formula; symmetry; method; result
HfTiAsP; P-6m2; r2SCAN; "interband ε2 (0.5 eV) 51; interband ε2 (0.75 eV) 43; interband ε2 (1 eV) 36; interband ε2 (1.25 eV) 29; interband ε2 (1.5 eV) 21; interband ε2 (2 eV) 20"
CaY2Au3; P4/mmm; r2SCAN; "interband ε2 (3 eV) 7.0; interband ε2 (5 eV) 6.2"
SrSc4Cu5; P4/mmm; r2SCAN; "interband ε2 (3 eV) 7.6; interband ε2 (5 eV) 7.5"
AgCuO2; C2/m; r2SCAN; "interband ε2 (0.5 eV) 13; interband ε2 (0.75 eV) 14; interband ε2 (1 eV) 18; interband ε2 (1.25 eV) 9.2; interband ε2 (1.5 eV) 12; interband ε2 (2 eV) 7.7"
Sc6RuSn2; P-62m; r2SCAN; "interband ε2 (0.5 eV) 58; interband ε2 (0.75 eV) 48; interband ε2 (1 eV) 33; interband ε2 (1.25 eV) 24; interband ε2 (1.5 eV) 17; interband ε2 (2 eV) 15"
Sc3Ir7Si4; C2/m; r2SCAN; "interband ε2 (3 eV) 16; interband ε2 (5 eV) 9.0"
TaNbMoFe; F-43m; r2SCAN; "interband ε2 (0.5 eV) 58; interband ε2 (0.75 eV) 55; interband ε2 (1 eV) 57; interband ε2 (1.25 eV) 44; interband ε2 (1.5 eV) 40; interband ε2 (2 eV) 49"
ScZrAsP; P4/mmm; r2SCAN; "interband ε2 (3 eV) 12; interband ε2 (5 eV) 9.8"
Ce2Ir3Cu; R-3m; r2SCAN; "interband ε2 (0.5 eV) 112; interband ε2 (0.75 eV) 80; interband ε2 (1 eV) 58; interband ε2 (1.25 eV) 51; interband ε2 (1.5 eV) 38; interband ε2 (2 eV) 28"
Ba2NiTaO6; Fm-3m; r2SCAN+U; "interband ε2 (0.5 eV) 18; interband ε2 (0.75 eV) 9.2; interband ε2 (1 eV) 4.4; interband ε2 (1.25 eV) 3.1; interband ε2 (1.5 eV) 1.9; interband ε2 (2 eV) 0.26"
Sr8PdGe2; C2/m; r2SCAN; "interband ε2 (0.5 eV) 33; interband ε2 (0.75 eV) 23; interband ε2 (1 eV) 21; interband ε2 (1.25 eV) 16; interband ε2 (1.5 eV) 16; interband ε2 (2 eV) 11"
Ca2MgAl; P4/mmm; r2SCAN; "interband ε2 (3 eV) 7.0; interband ε2 (5 eV) 2.8"
La2Rh3IrP4; P-4m2; r2SCAN; "interband ε2 (0.5 eV) 49; interband ε2 (0.75 eV) 28; interband ε2 (1 eV) 21; interband ε2 (1.25 eV) 19; interband ε2 (1.5 eV) 23; interband ε2 (2 eV) 17"
Sr2Pt2In; Immm; r2SCAN; "interband ε2 (3 eV) 8.8; interband ε2 (5 eV) 5.1"
Heusler LiNi2Ge; Fm-3m; r2SCAN; "interband ε2 (3 eV) 8.6; interband ε2 (5 eV) 8.1"
Y3PtIn3Si2; P-62m; r2SCAN; "interband ε2 (0.5 eV) 23; interband ε2 (0.75 eV) 12; interband ε2 (1 eV) 13; interband ε2 (1.25 eV) 21; interband ε2 (1.5 eV) 20; interband ε2 (2 eV) 21"
ScPtSi2; Cmcm; r2SCAN; "interband ε2 (3 eV) 15; interband ε2 (5 eV) 7.6"
Ag5Au5Sn2; C2/m; r2SCAN; "interband ε2 (0.5 eV) 129; interband ε2 (0.75 eV) 67; interband ε2 (1 eV) 41; interband ε2 (1.25 eV) 29; interband ε2 (1.5 eV) 21; interband ε2 (2 eV) 13"
Au2AsTe; Cm; r2SCAN+rVV10; "interband ε2 (3 eV) 15; interband ε2 (5 eV) 7.8"
Ni2Nb9S6; P-62m; r2SCAN; "interband ε2 (3 eV) 14; interband ε2 (5 eV) 9.3"
HoRu4B4; I4_1/acd; r2SCAN; "interband ε2 (0.5 eV) 35; interband ε2 (0.75 eV) 21; interband ε2 (1 eV) 29; interband ε2 (1.25 eV) 35; interband ε2 (1.5 eV) 31; interband ε2 (2 eV) 28"
MgNiGa4; Cmcm; r2SCAN; "interband ε2 (3 eV) 17; interband ε2 (5 eV) 5.9"
MgTaCoRu; F-43m; r2SCAN; "interband ε2 (0.5 eV) 56; interband ε2 (0.75 eV) 45; interband ε2 (1 eV) 37; interband ε2 (1.25 eV) 28; interband ε2 (1.5 eV) 24; interband ε2 (2 eV) 24"
ZrNb6Sn6; P6/mmm; r2SCAN; "interband ε2 (0.5 eV) 48; interband ε2 (0.75 eV) 50; interband ε2 (1 eV) 37; interband ε2 (1.25 eV) 30; interband ε2 (1.5 eV) 29; interband ε2 (2 eV) 21"